DFT results

(111) LiIrAl2 surface (space group Fm-3m), sites: 2 by the study of adsorption in the RPA (on RPBE's orbitals and r2SCAN+rVV10's structures) → adsorption energy of CO in the RPA -0.85 eV
(0001) Pt3Cu5 surface (space group P6_3/mmc), sites: 2 by RPA, on RPBE's structures → adsorption energy of CO in the RPA -1.15 eV